{"formula": "Na2BiCrF8", "sg": "Cmmm", "xc": "r²SCAN+U", "average Bader volume per Na atom [Å3]": 8.0, "average Bader volume per Bi atom [Å3]": 18.4, "average Bader volume per Cr atom [Å3]": 7.6, "average Bader volume per F atom [Å3]": 16.2}
{"formula": "Cs4RbH5", "sg": "R-3m", "xc": "r²SCAN+rVV10", "average Bader volume per Cs atom [Å3]": 42.0, "average Bader volume per Rb atom [Å3]": 32.4, "average Bader volume per H atom [Å3]": 20.0}
{"formula": "SrIr3Si2", "sg": "Imma", "xc": "r2SCAN", "average Bader volume per Sr atom [Å3]": 16.4, "average Bader volume per Ir atom [Å3]": 21.2, "average Bader volume per Si atom [Å3]": 9.9}
{"formula": "CaNi4In2", "sg": "I4/mcm", "xc": "r2SCAN", "average Bader volume per Ca atom [Å3]": 14.2, "average Bader volume per Ni atom [Å3]": 15.0, "average Bader volume per In atom [Å3]": 20.3}
{"formula": "SrRhBi2", "sg": "Cmcm", "xc": "r²SCAN+rVV10", "average Bader volume per Sr atom [Å3]": 21.3, "average Bader volume per Rh atom [Å3]": 23.9, "average Bader volume per Bi atom [Å3]": 33.9}
{"formula": "Fe3PdP2", "sg": "Pmc21", "xc": "r2SCAN", "average Bader volume per Fe atom [Å3]": 9.9, "average Bader volume per Pd atom [Å3]": 14.5, "average Bader volume per P atom [Å3]": 13.5}
{"formula": "WRuB4", "sg": "P-6m2", "xc": "r2SCAN", "average Bader volume per W atom [Å3]": 12.6, "average Bader volume per Ru atom [Å3]": 13.2, "average Bader volume per B atom [Å3]": 7.3}
{"formula": "CaPbAc2O6", "sg": "P21/c", "xc": "r2SCAN", "average Bader volume per Ca atom [Å3]": 11.1, "average Bader volume per Pb atom [Å3]": 13.5, "average Bader volume per Ac atom [Å3]": 21.9, "average Bader volume per O atom [Å3]": 14.8}